| Compound | Symmetry | Case | Functional | Result |
|---|---|---|---|---|
| Pt2NiCu9 | Cmmm | +4.5% biaxial strain in the (001) plane | DFT-PBEsol | mean atomic volume 12.1 Å³/atom |
| Cu4Al | P213 | +1% biaxial strain in the (001) plane | DFT-PBEsol | reflectance R at λ = 589 nm 66.66 %; refractive index at 589 nm 2.355; optical extinction coefficient at a wavelength of 589 nm 4.123; refractive index at 193 nm 1.141; optical extinction coefficient at a wavelength of 193 nm 1.743 |